First-principles data

Compound	Space group	Method	Remark	Result
Ag₂MgLa	P6₃/mmc	r2SCAN meta-GGA	-	second-order elastic constant C11 90.2 GPa; second-order elastic constant C12 45.8 GPa; second-order elastic constant C13 46.7 GPa; second-order elastic constant C33 83.0 GPa; second-order elastic constant C44 24.8 GPa
PuCdCsS₃	Cmcm	HSE06 hybrid DFT	-	calculated E_g 2.4 eV
C9H6O3OsTe	P21/c	r2SCAN+rVV10	-	average volume of osmium atoms by Bader partitioning 17.2 Å³; average volume of hydrogen atoms by Bader partitioning 7.1 Å³; average volume of carbon atoms by Bader partitioning 11.2 Å³; average volume of oxygen atoms by Bader partitioning 19.5 Å³; average volume of tellurium atoms by Bader partitioning 34.9 Å³
Ir₂Rh₉Cr	P4/mmm	r2SCAN meta-GGA	-	mean net atomic charge of Cr from Bader analysis 1.01 e; mean net atomic charge of Rh from Bader analysis -0.07 e; mean net atomic charge of Ir from Bader analysis -0.18 e
horváthite-(Y) (NaYCO₃F₂)	-	r2SCAN shifted to the HSE06 gap	-	optical absorption edge at 1 μm⁻¹ (direct transitions only) 8.17 eV; calculated E_onset − E_g 0.83 eV; optical absorption edge at 10 μm⁻¹ (direct transitions only) 8.27 eV; linear absorption coefficient (direct transitions, 589 nm) 0.00 per μm; ideal solar cell efficiency for a 0.5 μm thick absorber with direct absorption only 0.0 %
K₃Na₃Nb₈O₃₅P₅	R32	r2SCAN meta-GGA	-	mean net atomic charge of K from Bader analysis 0.89 e; mean net atomic charge of Na from Bader analysis 0.91 e; mean net atomic charge of Nb from Bader analysis 2.89 e; mean net atomic charge of P from Bader analysis 3.89 e; mean net atomic charge of O from Bader analysis -1.37 e
MnFe2PtN	P4/mmm	r2SCAN meta-GGA	-	ΔE_f -0.3 eV atom⁻¹
cubic perovskite lead metagermanate	-	r2SCAN + spin-orbit coupling	-	valence-band spin splitting 0.00 meV; linear spin-splitting coefficient for holes 0.00 eV Å; conduction band spin-splitting energy 0.00 meV; spin-splitting coefficient α_CB 0.00 eV Å
NbInCoS₃	P2₁/m	r2SCAN meta-GGA	-	second-order elastic constant C11 49.3 GPa; second-order elastic constant C12 9.8 GPa; second-order elastic constant C13 21.6 GPa; second-order elastic constant C22 117 GPa; second-order elastic constant C23 25.8 GPa; second-order elastic constant C33 97.9 GPa
SmNdBr₃	C2/m	r2SCAN+rVV10 shifted to the HSE06 gap	4f levels left out	calculated E_onset − E_g 0.13 eV; optical absorption edge at 10 μm⁻¹ (direct transitions only) 1.32 eV; linear absorption coefficient (direct transitions, 589 nm) 20 per μm; ideal solar cell efficiency for a 0.5 μm thick absorber with direct absorption only 27.8 %
CuPt₄Ba₂As₃	P4̄m2	r2SCAN meta-GGA	-	Fermi-level DOS projected onto Ba 5d orbitals (per eV per Ba atom) 0.37; Fermi-level DOS projected onto Pt 5d orbitals (per eV per Pt atom) 0.42; Fermi-level DOS projected onto Cu 3d orbitals (per eV per Cu atom) 0.14; Fermi-level DOS projected onto As 4s orbitals (per eV per As atom) 0.038; Fermi-level DOS projected onto As 4p orbitals (per eV per As atom) 0.46
LiAcPt2In	I-4m2	r2SCAN meta-GGA	-	occupation n_5s per In atom 1.2; band center ε_5s − E_F of occupied In states -5.95 eV; occupation n_5p per In atom 2.1; band center ε_5p − E_F of occupied In states -2.94 eV
Mo₂Nb₃Ti₂	C2/m	r2SCAN meta-GGA	-	second-order elastic constant C11 215 GPa; second-order elastic constant C12 148 GPa; second-order elastic constant C13 161 GPa; second-order elastic constant C22 217 GPa; second-order elastic constant C23 140 GPa; second-order elastic constant C33 238 GPa
MgGa	I41/a	r2SCAN meta-GGA	-	real part ε_1 of the complex permittivity for 633 nm light -14; imaginary part of the dielectric function at 633 nm 43
EuZrB₂O₆	R3̄	r2SCAN meta-GGA	-	mean atomic volume 12 Å3/atom
Ni₂CuBr₆	P1̄	r2SCAN+U+rVV10	-	calculated E_g 0.5 eV